Simulation summary

crystal	case	functional	remark	result
Sc-doped wurtzite AlN with Sc on 45.8% of cation sites	0 GPa, one Al$_{26}$Sc$_{22}$N$_{48}$ quasirandom supercell, lowest of the unconstrained ferroelectric switching paths found, 48 formula units	HSE06 on r2SCAN+rVV10 geometries	not checked against measurements; the saddle is unconfirmed	ΔE$_{sw}$ (switching barrier) 20.4 meV per formula unit
Pca2₁ ZrO$_2$ with Ga on 3.12% and Nb on 3.12% of the cation sites	zero stress, one Zr$_{30}$GaNbO$_{64}$ SQS supercell, coherent switching, oxygen moving across the cation planes, Pbcm pathway	r2SCAN+rVV10	not checked against measurements	ΔE$_{sw}$ (switching barrier) 124.7 meV per formula unit; energy of the switched state relative to the initial state, with the dopant sites unchanged -1.0 meV per formula unit; c-axis spontaneous polarization, half the polarization change on switching 69.4 μC/cm2
Y,F-codoped polar orthorhombic HfO$_2$ (Pca2₁) with Y on 12.5% of cation sites and F on 6.25% of anion sites	zero stress, one Hf$_{28}$Y$_4$O$_{60}$F$_4$ SQS supercell, coherent switching, oxygen moving across the cation planes, Pbcm pathway	HSE06 on r2SCAN+rVV10 geometries	not checked against measurements	ΔE$_{sw}$ (switching barrier) 179.5 meV per formula unit
Pca2₁ HfO$_2$ with 3.12% Ba on cation sites, compensated by vacancies on 1.56% of O sites	Hf$_{31}$BaO$_{63}$ SQS (one configuration), (001) film strained biaxially by -2%, collective polarization reversal, anions crossing the cation planes, Pbcm-mediated	r2SCAN	not checked against measurements	ΔE$_{sw}$ (switching barrier) 147.4 meV per formula unit; energy of the switched state relative to the initial state, with the dopant sites unchanged -0.1 meV per formula unit; c-axis spontaneous polarization, half the polarization change on switching 64.3 μC/cm2
Pca2₁ ZrO$_2$ with In on 6.25% and Nb on 6.25% of the cation sites	zero stress, one Zr$_{28}$In$_2$Nb$_2$O$_{64}$ SQS supercell, coherent switching, oxygen moving across the cation planes, Pbcm pathway	HSE06 on r2SCAN+rVV10 geometries	not checked against measurements	ΔE$_{sw}$ (switching barrier) 155.1 meV per formula unit
calcium- and silicon-codoped wurtzite AlN, with 8.33% and 8.33% of cation sites occupied, respectively	(0001) film, -2% biaxial strain, Al$_{40}$Ca$_4$Si$_4$N$_{48}$ SQS cell, homogeneous polarization switching via the h-BN-like structure	LDA	not checked against measurements	ΔE$_{sw}$ (switching barrier) 597.6 meV per formula unit; energy of the switched state relative to the initial state, with the dopant sites unchanged 1.1 meV per formula unit; c-axis spontaneous polarization, half the polarization change on switching 143.8 μC/cm2
Pca2₁ HfO$_2$ with Lu on 3.12% and Nb on 3.12% of the cation sites	zero stress, one Hf$_{30}$LuNbO$_{64}$ SQS supercell, coherent switching, oxygen moving across the cation planes, Pbcm pathway	LDA	not checked against measurements	ΔE$_{sw}$ (switching barrier) 159.1 meV per formula unit; energy of the switched state relative to the initial state, with the dopant sites unchanged 0.2 meV per formula unit; c-axis spontaneous polarization, half the polarization change on switching 67.2 μC/cm2
In-doped wurtzite AlN with In on 16.7% of cation sites	(0001) film, -1% biaxial strain, one Al$_{40}$In$_8$N$_{48}$ SQS, lowest-barrier unconstrained switching path found, 48 f.u.	r2SCAN+rVV10	not checked against measurements	ΔE$_{sw}$ (switching barrier) 101.7 meV per formula unit
Sc-doped wurtzite GaN with Sc on 16.7% of cation sites	(0001) film, +3% biaxial strain, Ga$_{40}$Sc$_8$N$_{48}$ SQS cell, homogeneous polarization switching via the h-BN-like structure	r2SCAN	not checked against measurements	ΔE$_{sw}$ (switching barrier) 306.4 meV per formula unit; energy of the switched state relative to the initial state, with the dopant sites unchanged 0.0 meV per formula unit
Pca21-phase HfO$_2$ doped with 12.5% Al and 6.25% Ce (cation-site basis) and containing 3.12% compensating O vacancies (O-site basis)	0 GPa, one Hf$_{26}$Al$_4$Ce$_2$O$_{62}$ quasirandom supercell, lowest of the unconstrained ferroelectric switching paths found, 32 formula units	r2SCAN	not checked against measurements; the path passes a structure below both polar states	ΔE$_{sw}$ (switching barrier) 9.4 meV per formula unit
wurtzite AlN with Ca on 4.17% of the cation sites and Ti on 4.17% of the cation sites	stress-free, one quasi-random Al44Ca2Ti2N48 cell, uniform polarization reversal through the layered hexagonal structure	HSE06 on r2SCAN+rVV10 geometries	not checked against measurements	ΔE$_{sw}$ (switching barrier) 201.1 meV per formula unit
Pca21-phase Hf$_{0.5}$Zr$_{0.5}$O$_2$ doped with 6.25% Al and 3.12% Ge (cation-site basis) and containing 1.56% compensating O vacancies (O-site basis)	0 GPa, one Zr$_{15}$Hf$_{14}$Al$_2$GeO$_{63}$ quasirandom supercell, lowest of the unconstrained ferroelectric switching paths found, 32 formula units	r2SCAN+rVV10	not checked against measurements	ΔE$_{sw}$ (switching barrier) 21.0 meV per formula unit
B-doped wurtzite GaN with B on 4.17% of cation sites	(0001) film, +3% biaxial strain, Ga$_{46}$B$_2$N$_{48}$ SQS cell, homogeneous polarization switching via the h-BN-like structure	PBEsol	not checked against measurements	ΔE$_{sw}$ (switching barrier) 402.8 meV per formula unit; energy of the switched state relative to the initial state, with the dopant sites unchanged 0.0 meV per formula unit
Pca2₁ HfO$_2$ with Y on 6.25% and Nb on 6.25% of the cation sites	zero stress, single Hf$_{28}$Y$_2$Nb$_2$O$_{64}$ SQS, homogeneous polarization switching via the tetragonal phase	r2SCAN	not checked against measurements	ΔE$_{sw}$ (switching barrier) 63.7 meV per formula unit; energy of the switched state relative to the initial state, with the dopant sites unchanged -3.0 meV per formula unit; c-axis spontaneous polarization, half the polarization change on switching 51.6 μC/cm2
polar orthorhombic (Pca21) HfO2	(001) film at +1% biaxial strain, uniform polarization reversal with the polar and spacer layers swapping roles	r2SCAN+rVV10	not checked against measurements; the band's highest image may be no saddle	ΔE$_{sw}$ (switching barrier) 88.6 meV per formula unit
Pca2₁ ZrO$_2$ with Sc on 3.12% and Nb on 3.12% of the cation sites	zero stress, single Zr$_{30}$ScNbO$_{64}$ SQS, homogeneous polarization switching via the tetragonal phase	LDA	not checked against measurements	ΔE$_{sw}$ (switching barrier) 39.1 meV per formula unit; energy of the switched state relative to the initial state, with the dopant sites unchanged 0.0 meV per formula unit; c-axis spontaneous polarization, half the polarization change on switching 56.6 μC/cm2
wurtzite GaN with a Sc cation site fraction of 25% and every dopant column along c fully occupied	mechanically free, Ga$_{36}$Sc$_{12}$N$_{48}$ cell, homogeneous polarity inversion along the layered hexagonal pathway	HSE06 on r2SCAN+rVV10 geometries	not checked against measurements	ΔE$_{sw}$ (switching barrier) 285.9 meV per formula unit
polar orthorhombic (Pca21) ZrO2 with Mg on 3.12% of the cation sites and compensating vacancies on 1.56% of the O sites	(111) film at +1% biaxial strain, one quasi-random Zr31MgO63 cell, uniform polarization reversal with oxygen crossing the cation planes, through Pbcm	PBEsol	not checked against measurements	ΔE$_{sw}$ (switching barrier) 136.0 meV per formula unit; energy of the switched state relative to the initial state, with the dopant sites unchanged -0.6 meV per formula unit; c-axis spontaneous polarization, half the polarization change on switching 67.0 μC/cm2
Pca2₁ HfO$_2$ with 3.12% Ca on cation sites, compensated by vacancies on 1.56% of O sites	(001) film, 0% biaxial strain, one Hf$_{31}$CaO$_{63}$ SQS, lowest-barrier unconstrained switching path found, 32 f.u.	HSE06 on r2SCAN+rVV10 geometries	not checked against measurements; the path passes a structure below both polar states	ΔE$_{sw}$ (switching barrier) 37.0 meV per formula unit
In-doped wurtzite GaN with In on 33.3% of cation sites	(0001) film, 0% biaxial strain, Ga$_{32}$In$_{16}$N$_{48}$ SQS cell, homogeneous polarization switching via the h-BN-like structure	HSE06 on r2SCAN+rVV10 geometries	not checked against measurements	ΔE$_{sw}$ (switching barrier) 520.0 meV per formula unit
Pca2₁ HfO$_2$ with Lu on 12.5% and Nb on 12.5% of the cation sites	unstressed, a single quasi-random Hf$_{24}$Lu$_4$Nb$_4$O$_{64}$ supercell, uniform P reversal in which polar and spacer layers trade places	r2SCAN	not checked against measurements; another path to the same state is lower	ΔE$_{sw}$ (switching barrier) 47.2 meV per formula unit
polar orthorhombic (Pca21) HfO2 with Sc on 6.25% of the cation sites and F on 3.12% of the anion sites	stress-free, one quasi-random Hf30Sc2O62F2 cell, lowest unconstrained path found for polarization reversal in 32 formula units	r2SCAN	not checked against measurements	ΔE$_{sw}$ (switching barrier) 55.9 meV per formula unit
polar orthorhombic (Pca21) HfO$_2$ with Ce on 6.25% of the cation sites	(111) film, -3% biaxial strain, one Hf$_{30}$Ce$_2$O$_{64}$ SQS, lowest-barrier unconstrained switching path found, 32 f.u.	PBEsol	not checked against measurements; the path passes a structure below both polar states; the saddle is unconfirmed	ΔE$_{sw}$ (switching barrier) 14.5 meV per formula unit
Pca2₁ HfO$_2$ with 3.12% Mg on cation sites, compensated by vacancies on 1.56% of O sites	Hf$_{31}$MgO$_{63}$ SQS (one configuration), (001) film strained biaxially by 0%, collective polarization reversal, anions crossing the cation planes, Pbcm-mediated	PBEsol	not checked against measurements	ΔE$_{sw}$ (switching barrier) 163.5 meV per formula unit; energy of the switched state relative to the initial state, with the dopant sites unchanged -0.1 meV per formula unit; c-axis spontaneous polarization, half the polarization change on switching 66.5 μC/cm2
polar orthorhombic (Pca21) Hf$_{0.5}$Zr$_{0.5}$O$_2$ with Ti on 6.25% of the cation sites	(111) film, +1% biaxial strain, Hf$_{15}$Zr$_{15}$Ti$_2$O$_{64}$ SQS cell, homogeneous polarization switching with polar and spacer layers interchanged	r2SCAN+rVV10	not checked against measurements; another path to the same state is lower	ΔE$_{sw}$ (switching barrier) 64.7 meV per formula unit
wurtzite AlN with O on 12.5% of the anion sites and compensating vacancies on 4.17% of the cation sites	stress-free, Al46N42O6 cell, uniform polarization reversal through the layered hexagonal structure	r2SCAN	not checked against measurements	ΔE$_{sw}$ (switching barrier) 200.5 meV per formula unit; energy of the switched state relative to the initial state, with the dopant sites unchanged 0.0 meV per formula unit
6.25 cat% Sr-doped polar orthorhombic ZrO$_2$ (Pca21) with charge-compensating vacancies on 3.12% of the oxygen sites and dopants sequentially filling neighboring cation layers perpendicular to the c axis	zero stress, Zr$_{30}$Sr$_2$O$_{62}$ supercell, homogeneous switching via Pbcm with O atoms crossing the cation planes	LDA	not checked against measurements	ΔE$_{sw}$ (switching barrier) 132.0 meV per formula unit; energy of the switched state relative to the initial state, with the dopant sites unchanged -0.1 meV per formula unit; c-axis spontaneous polarization, half the polarization change on switching 61.5 μC/cm2
Pca2₁ HfO$_2$ with Sc on 3.12% and Ta on 3.12% of the cation sites	0 GPa, one Hf$_{30}$ScTaO$_{64}$ quasirandom supercell, lowest of the unconstrained ferroelectric switching paths found, 32 formula units	LDA	not checked against measurements	ΔE$_{sw}$ (switching barrier) 57.5 meV per formula unit
Pca2₁ Hf$_{0.5}$Zr$_{0.5}$O$_2$ with 6.25% Sc on cation sites, compensated by vacancies on 1.56% of O sites	(001) film, +2% biaxial strain, Hf$_{15}$Zr$_{15}$Sc$_2$O$_{63}$ SQS cell, homogeneous polarization switching with polar and spacer layers interchanged	HSE06 on r2SCAN+rVV10 geometries	not checked against measurements; the path passes a structure below both polar states; may be too low, as this method's own top may lie elsewhere	ΔE$_{sw}$ (switching barrier) 10.3 meV per formula unit
Sc-doped wurtzite AlN with Sc on 25% of cation sites	(0001) film, -2% biaxial strain, one Al$_{36}$Sc$_{12}$N$_{48}$ SQS, lowest-barrier unconstrained switching path found, 48 f.u.	PBEsol	not checked against measurements	ΔE$_{sw}$ (switching barrier) 83.4 meV per formula unit
polar orthorhombic (space group No. 29, Pca2_1) Hf$_{0.5}$Zr$_{0.5}$O$_2$ containing W on 6.25% of cation sites and compensating cation-site vacancies on 3.12% of cation sites	0 GPa, one Zr$_{15}$Hf$_{14}$W$_2$O$_{64}$ quasirandom supercell, lowest of the unconstrained ferroelectric switching paths found, 32 formula units	HSE06 on r2SCAN+rVV10 geometries	not checked against measurements	ΔE$_{sw}$ (switching barrier) 27.9 meV per formula unit
Pca2₁ Hf$_{0.5}$Zr$_{0.5}$O$_2$ with 3.12% Be on cation sites, compensated by vacancies on 1.56% of O sites	zero stress, one Zr$_{16}$Hf$_{15}$BeO$_{63}$ SQS supercell, coherent switching, oxygen moving across the cation planes, Pbcm pathway	PBEsol	not checked against measurements	ΔE$_{sw}$ (switching barrier) 144.7 meV per formula unit; energy of the switched state relative to the initial state, with the dopant sites unchanged 0.8 meV per formula unit; c-axis spontaneous polarization, half the polarization change on switching 71.0 μC/cm2